r2SCAN+rVV10 run on Br-terminated Si(100)-(2×1) (one Br per dimer atom), etch step (*Si)2(*SiBr)SiBr + HF(g) → (*Si)2(*SiBr)SiF + HBr(g) (HF replacing Br), 1.18 nm² cell finished: ZPE correction to Ea (adsorbed state → TS) = -0.11 eV, ΔE_ZPE of the transition state vs. separated reactants = -0.07 eV, ΔZPE_ads (before reaction) = 0.05 eV, zero-point correction ΔE_ZPE to the energy of reaction from isolated reactants to isolated products = -0.04 eV
r2SCAN+rVV10 run on β-Si3N4(0001) surface with 6.0 NH2 groups and 6.0 NH groups per nm², etch step (*N)2(*NH)Si(OCH3) + HF(g) + H2O(g) → (*N)2SiF(OCH3)···*NH2 + H2O(g) (HF adding across the Si-N back bond (to *NH), with H2O as the proton's relay), 1.50 nm² cell finished: ZPE correction to Ea (adsorbed state → TS) = 0.00 eV, ΔE_ZPE of the transition state vs. separated reactants = 0.19 eV, ΔE_ZPE (coadsorption of both molecules, before reaction) = 0.19 eV, zero-point correction ΔE_ZPE to the energy of reaction from isolated reactants to isolated products = 0.14 eV
r2SCAN+rVV10 run on otherwise H-terminated Si(001)-(2×1), reaction SiH2Cl2(g) → SiH2Cl* + Cl* (dissociative adsorption; SiH2Cl goes to the Ge atom and Cl to the Si atom) at the two atoms of one dimer (bare Si and bare Ge), 2.36 nm² cell finished: zero-point vibrational energy (ZPVE) correction to the barrier height, measured from the adsorbed state = -0.01 eV, ΔE_ZPE of the TS with respect to the separated reactants = 0.00 eV, ΔE_ZPE of adsorption, prior to reaction = 0.01 eV, ΔE_ZPE of the product state, referenced to the separated reactants = 0.02 eV
r2SCAN+rVV10 run on SiO2(101) surface (α-cristobalite) bearing 4.9 OH/nm² as single silanols, reaction O-HfCl(OH)2* + H2O → O-Hf(OH)3* + HCl (co-reactant's ligand exchange; following O-H* + HfCl4 → O-HfCl3* + HCl and then O-HfCl3* + H2O → O-HfCl2(OH)* + HCl and then O-HfCl2(OH)* + H2O → O-HfCl(OH)2* + HCl; the grafted Hf is bonded to one O and one OH of the surface), 1.63 nm² cell (remark: the saddle may be that of another motion) finished: zero-point vibrational energy (ZPVE) correction to the barrier height, measured from the adsorbed state = -0.14 eV, ΔE_ZPE of the TS with respect to the separated reactants = -0.04 eV
r2SCAN+rVV10 run on amorphous AlOF, ligand transfer F* + AlCl(CH3)2 → CH3* + AlFCl(CH3), which hands CH3 to a top Al atom (originally bonded to 4 F and 2 O), 1.39 nm² cell (remark: one site of one small amorphous model; other bonds change too; the starting site has a lower form) finished: ΔZPE of activation from the adsorbed state = 0.02 eV, zero-point vibrational energy correction to the adsorption energy before reaction = 0.05 eV
r2SCAN+rVV10 run on otherwise Cl-terminated Ge(001)-(2×1), reaction BH3(g) → BH2* + H* (dissociative adsorption) at the two atoms of one dimer (bare Ge and bare Ge), 2.56 nm² cell finished: zero-point vibrational energy (ZPVE) correction to the barrier height, measured from the adsorbed state = -0.04 eV, ΔE_ZPE of the TS with respect to the separated reactants = 0.04 eV, ΔE_ZPE of adsorption, prior to reaction = 0.09 eV
r2SCAN+rVV10 run on amorphous InGaZnO4 with 6.9 OH per nm², reaction O-H* + WF6 → O-WF5* + HF (first ligand exchange), 1.16 nm² cell (remark: one patch of a glass that a learned potential made; other bonds change too) finished: zero-point vibrational energy (ZPVE) correction to the barrier height, measured from the adsorbed state = -0.06 eV, ΔE_ZPE of the TS with respect to the separated reactants = 0.02 eV, ΔE_ZPE of adsorption, prior to reaction = 0.07 eV, difference in zero-point energy between the separated products and the separated reactants (products minus reactants) = -0.07 eV
r2SCAN+rVV10 run on bare InAs film surface, (110) orientation, reaction HfCl4 → HfCl3* + Cl* (dissociative adsorption), 1.57 nm² cell finished: zero-point vibrational energy (ZPVE) correction to the barrier height, measured from the adsorbed state = -0.01 eV, ΔE_ZPE of the TS with respect to the separated reactants = 0.01 eV, ΔE_ZPE of adsorption, prior to reaction = 0.01 eV, ΔE_ZPE of the product state, referenced to the separated reactants = 0.01 eV
r2SCAN+rVV10 run on uncovered Pt(111) surface, etch step HF(g) → F (on 1 Pt) + H (on 1 Pt) (HF breaking its H-F bond), 1.07 nm² cell (remark: its electronic state is in doubt) finished: ΔZPE of activation from the adsorbed state = -0.10 eV, ZPVE correction to the saddle-point energy relative to isolated reactants = -0.08 eV, zero-point vibrational energy correction to the adsorption energy before reaction = 0.02 eV, zero-point contribution to the reaction energy, referenced to the separated reactants and taken to the product = -0.02 eV
r2SCAN+rVV10 run on (110) surface of NiAl with 6.5 terrace Cl per nm², etch step *NiCl + *Cl → NiCl2(g) (the Ni is an adatom, and takes Cl from the terrace), 0.92 nm² cell finished: zero-point energy correction to the barrier height = -0.01 eV
r2SCAN+rVV10 run on bare Mo(110) facet, reaction Ti(NMe2)4 → Ti(NMe2)3* + NMe2* (dissociative adsorption), 1.12 nm² cell finished: zero-point vibrational energy (ZPVE) correction to the barrier height, measured from the adsorbed state = -0.04 eV, ΔE_ZPE of the TS with respect to the separated reactants = -0.04 eV, ΔE_ZPE of adsorption, prior to reaction = 0.00 eV, ΔE_ZPE of the product state, referenced to the separated reactants = -0.02 eV
r2SCAN+rVV10 run on (0001) surface of titanium carrying 0.8 I per nm² on the terrace, etch step *TiI2 + *I → TiI3(g) (the Ti is an adatom, and takes I from the terrace), 1.19 nm² cell (remark: r2SCAN+rVV10's magnetism here may be an artefact) finished: zero-point energy correction to the barrier height = -0.01 eV